Simulation summary

When AgSn$_{3}$ in P$\bar{3}$m1 is calculated with GGA-PBEsol, the cell volume per atom is 23.9 Å³ per atom.

We ran LDA on K$_{2}$Mg$_{2}$SbP in Imma and found that its electron effective mass m* is 0.17 mₑ.